Simulation summary

We ran r2SCAN+U on NiNaK2F6 in I4/mmm and found that its me* is 4.50 mₑ.

We ran HSE06+SOC on AlRuFeV in F-43m and found that its ni at 300 K is 1.7e+13 cm^-3.

We ran r2SCAN on CaLaAg in I4mm and found that its bulk resistivity times mean free path along the axis where the product is largest is 118 ×10⁻¹⁶ Ω m².

When wurtzite-stannite CdCu2SiS4 is calculated with GW (G0W0 from r2SCAN), the theoretical electronic band gap is 2.4 eV. In the lab, it shows a band gap of 2.45 eV (wurtz-stannite, 300 K, indirect).

We ran r2SCAN on LiH2C5O4 in P-1 (T/K = 300) and found that its lattice thermal conductivity (κl) along [100] is 1.6 W m-1 K-1, its κL,b is 2.7 W m-1 K-1 and its κ_lat (c axis) is 1.4 W m-1 K-1.

We ran r2SCAN on glassy W59Y41 (remark: a learned potential made the glass) and found that its tensile modulus is 71.024 GPa.

When Al3Fe2Y in Cmcm is calculated with r2SCAN+SOC, the mL(Y) with spins along the a direction is -0.003 Bohr magnetons, the mL(Fe) with spins along the a direction is 0.058 Bohr magnetons, the Y orbital magnetic moment (spin quantization axis along c) is -0.012 Bohr magnetons and the Fe orbital magnetic moment (spin quantization axis along c) is 0.064 Bohr magnetons.

We ran r2SCAN+SOC on MnCl2·4H2O in P21/c and found that its mL(Mn) with the spin axis along [1 0 −0.07] is 0.003 Bohr magnetons and its m_orb(Mn) for M ∥ b is 0.002 Bohr magnetons.

When CrInCuS4 in Imma is calculated with r2SCAN+SOC, the mL(Cr) with spins along the a direction is -0.017 Bohr magnetons and the Cr orbital magnetic moment (spin quantization axis along c) is -0.018 Bohr magnetons.

When PtAuSbO6 in C2/c is calculated with r2SCAN, the net spin moment is 0.0 Bohr magnetons per atom.

When KIrF6 (potassium hexafluoroiridate(V)) in R-3 is calculated with r2SCAN, the Ir quadrupolar coupling constant CQ (absolute value) is 916 MHz and the highest NQR transition frequency for Ir is 461 MHz.

We ran HSE06+SOC on positive charge carriers (holes) in CaSb4Te7 in P-3m1 and found that its Seebeck coefficient at 600 K and a carrier concentration of 1e+18 cm⁻³ is 78 μV/K.